{"formula": "trigonal CdSiSb2", "sg": "P3m1, no. 156", "xc": "PET-MAD-S 1.6 (machine-learned potential)", "formation enthalpy [eV atom⁻¹]": 0.13}
{"formula": "Ge7Sn5", "sg": "R3", "xc": "PBEsol", "formation enthalpy [eV atom⁻¹]": 0.05}
{"formula": "trigonal Fe2N3", "sg": "P-3m1, no. 164", "xc": "r2SCAN", "remark": "doubtful: it includes the strain energy of another functional's geometry", "formation enthalpy [eV atom⁻¹]": 0.21}
{"formula": "hexagonal SiCO4", "sg": "P6_3mc, no. 186", "xc": "rSCAN", "remark": "doubtful: it includes the strain energy of another functional's geometry", "formation enthalpy [eV atom⁻¹]": -1.82}
{"formula": "cubic Pb2NbZrO6", "sg": "Fm-3m, no. 225", "xc": "PBE", "formation enthalpy [eV atom⁻¹]": -2.19}
{"formula": "tetragonal BaPbO3", "xc": "r2SCAN", "formation enthalpy [eV atom⁻¹]": -1.95}
{"formula": "rhombohedral BiAlO3", "xc": "LDA", "remark": "doubtful: it includes the strain energy of another functional's geometry", "formation enthalpy [eV atom⁻¹]": -2.50}
{"formula": "orthorhombic TiTaSi4", "sg": "F222, no. 22", "xc": "PBE", "formation enthalpy [eV atom⁻¹]": -0.52}
{"formula": "rhombohedral Ga7PAs5Sb", "sg": "R3m, no. 160", "xc": "PET-OMAD-S (machine-learned potential)", "formation enthalpy [eV atom⁻¹]": -0.28}
{"formula": "NaS2", "sg": "P63/mmc", "xc": "RPBE+D3", "formation enthalpy [eV atom⁻¹]": 0.18, "experimental value": "NaS2 (I-42d): formation enthalpy -49.2 kcal/mol (298 K)"}
{"formula": "In4PbI6", "sg": "Pbam", "xc": "MACE-MPA-0 (machine-learned potential)", "formation enthalpy [eV atom⁻¹]": -0.66}
{"formula": "Ni3SO6", "sg": "R3", "case": "spins ferromagnetic", "xc": "optB88-vdW", "remark": "doubtful: it includes the strain energy of another functional's geometry", "formation enthalpy [eV atom⁻¹]": -0.95}